elpasolite Cs2NaAmCl6: calculated and measured properties

### Formation energy
| source | value | notes |
|---|---|---|
| r²SCAN+rVV10 | -2.382 eV/atom | calculated |
| expt. | -2315.8 kJ/mol, or -2.4002 eV/atom | formation enthalpy, single crystal, 298.15 K |